First-principles data

With ωB97M-V//ωB97X-D3(BJ), we obtain for the gas-phase dissociative electron attachment e⁻ + WCl5(NHtBu) → WCl5⁻ + NHtBu (remark: not checked against measurements; far from the other functionals) a 0 K thermochemical limit for the reaction of -1.58 eV.

With DFT (r2SCAN), we obtain for the recoil ejection of O from the surface of MgO(100) with each replaced O exchanged for 2 F, 11.4 per nm², starting from the bare surface (O recoil perpendicular to and away from the surface, site 2.09 Å below the outermost atom, 4 O–Mg surface bonds, cell area 1.41 nm², 0 K) a mean oxygen-magnesium bond length to the surface before the kick of 1.98 Å, a QTAIM charge of the kicked O atom prior to the kick of -1.61 e and a pre-recoil average Bader net charge of the magnesium atoms bonded to it of 1.69 e.